Calculated properties

Q: What does r²SCAN+D3(BJ) give for C10H6B2F4N4 in C2/m (at 2 GPa)?
A: The lowest optical phonon at the zone centre (negative if imaginary) is 83.63 cm⁻¹.

Task: estimate the MACE-MPA-0 (machine-learned potential) result for InMnVF6 in P312.
Answer: lowest optical phonon at the zone centre (negative if imaginary) 55.84 cm⁻¹